compound	symmetry	system	theory	remark	result	observed
Cr$_2$ZrB$_6$	P6/mmm	-	r2SCAN	-	calculated density 5.55 g/cc; decomposition energy (negative if stable) 40 meV/atom; cohesive energy 6.08 eV per atom; DOS at E$_F$ 0.30 per eV per atom	-
Lu$_6$O$_7$S$_2$	Pm	-	PBE	-	calculated density 8.79 g/cc; decomposition energy (negative if stable) 64 meV/atom; cohesive energy 6.72 eV per atom	-
Sc$_4$N$_2$S$_3$	C2/m	-	r2SCAN+rVV10	-	calculated density 3.25 g/cc; decomposition energy (negative if stable) 51 meV/atom; cohesive energy 6.14 eV per atom	-
CuPd$_2$Ni	P4/nmm	double counting: fixed, kelvin: 600	PBEsol+DMFT at 600 K with a fixed double counting	-	relative DMFT spectral weight of the magnetic ions at the poorer gap edge (taken as 0 for no gap or a gap set by a wide band) 0.0 %	-
Fe$_3$AgO$_6$	R3	-	r2SCAN+U	-	calculated density 5.77 g/cc; decomposition energy (negative if stable) 78 meV/atom	-
Sr2MnTaO6	I4/m	-	r2SCAN	-	maximum local moment m$_{max}$ 3.22 Bohr magnetons; J$_s$ 0.00 T; E(lowest non-FM order) − E(FM) -9 meV per magnetic atom	-
tantalum dioxyfluoride	P2$_1$/c	-	r2SCAN+rVV10	-	barrier height for layer gliding 4.59 meV/Å²	-
cubic CuLaO$_3$	-	-	PBE	-	calculated density 7.15 g/cc; decomposition energy (negative if stable) 68 meV/atom; cohesive energy 5.38 eV per atom; DOS at E$_F$ 0.23 per eV per atom	-
CoLi$_2$H$_7$	Imm2	no spin	r2SCAN	-	calculated VBM–CBM gap 3.04 eV	-
GaNaK$_2$As$_2$	Ibam	start: r²SCAN	G₀W₀@r2SCAN	-	minimum over k of E$_c$(k) − E$_v$(k) in r2SCAN-based G0W0 1.93 eV; difference between the direct and fundamental band gaps (G0W0 from r2SCAN) 0.00 eV	-
RhGdSi$_3$	I4mm	-	r2SCAN	-	net magnetic moment μ 0.00 Bohr magnetons per atom	-
EuCO3	P21/m	-	r2SCAN+rVV10	-	calculated VBM–CBM gap 0.63 eV	-
Li2CoGe	F-43m	-	r2SCAN	-	calculated density 4.70 g/cc; decomposition energy (negative if stable) 111 meV/atom; cohesive energy 3.11 eV per atom; DOS at E$_F$ 0.25 per eV per atom	-
LiZnHB2O5	P1	-	DD-r2SCANH with spin-orbit coupling	-	calculated VBM–CBM gap 8.24 eV	-
hexagonal Li3P	P63/mmc	-	HSE06	-	calculated VBM–CBM gap 1.29 eV	-
KSi3AsS5	P1	-	r2SCAN	-	calculated density 2.55 g/cc; decomposition energy (negative if stable) 70 meV/atom; cohesive energy 4.00 eV per atom	-
Pt$_2$CsSe$_3$	R-3m	-	PBE	-	calculated density 7.00 g/cc; decomposition energy (negative if stable) -35 meV/atom; cohesive energy 3.95 eV per atom	-
Rb2Mn2HF5	Cm	-	r2SCAN+U	-	maximum local moment m$_{max}$ 4.22 Bohr magnetons; J$_s$ 0.00 T; E(lowest non-FM order) − E(FM) -27 meV per magnetic atom	-
Fe$_4$NiCdO$_8$	R3m	-	r2SCAN+U	-	cell volume per atom 11.2 Å^3/atom	-
Cs3Ni2O5	Cmmm	-	r2SCAN	the magnetic order is undecided	net magnetic moment μ 0.30 Bohr magnetons per atom	-
NpCaF$_6$	Pmn2$_1$	-	r2SCAN	the magnetic order is undecided	net magnetic moment μ 0.38 Bohr magnetons per atom	-
K3Be4As4	P-6m2	-	r2SCAN	-	calculated VBM–CBM gap 0.00 eV	-
CsRbKP	P63mc	-	r2SCAN	-	net magnetic moment μ 0.00 Bohr magnetons per atom	-
MnNaSeS	Pmmn	-	r2SCAN	-	calculated VBM–CBM gap 0.37 eV	-
USrRa$_2$O$_6$	I4/m	-	r2SCAN	-	heat of formation -3.28 eV per atom	-
beta-gallium oxyhydroxide	-	-	optB86b-vdW	-	calculated density 5.30 g/cc; decomposition energy (negative if stable) 9 meV/atom	GaO(OH) (orthorhombic, Pnma): density 5.2 g/cm³
alpha-gallium arsenate	P3$_1$21	-	PBE	-	calculated minimum direct band gap 3.25 eV	-
Sn$_2$O$_2$F$_9$	Immm	-	PBE	-	maximum local moment m$_{max}$ 0.29 Bohr magnetons; J$_s$ 0.06 T; E(lowest non-FM order) − E(FM) 0.0 meV per magnetic atom	-
MnKBr$_2$Cl$_2$	R-3	-	PBE	-	heat of formation -1.19 eV per atom	-
Hg$_2$GeTe$_4$	I-4	-	r2SCAN+rVV10	-	heat of formation -0.13 eV per atom	-
Co$_2$Fe$_3$	R-3m	transition: Curie	PBE	-	magnetic disordering energy 239 meV per spin; local magnetic moment ratio m$_{disordered}$/m$_{ordered}$ 84 %; change in pressure from ordered to disordered local moments -3.1 GPa	-
sodium lanthanum sulfide	I4$_1$/amd	-	r2SCAN	-	cell volume per atom 25.6 Å^3/atom	-